Co$_{4}$LaCaGe$_{4}$ (P4/mmm, tetragonal); PET-OMat-S (machine-learned potential); energy of formation: -0.53 eV/atom
Ti$_{2}$Mg$_{2}$SrO$_{7}$ (Cm, monoclinic); SevenNet-l3i5 (machine-learned potential); energy of formation: -2.87 eV/atom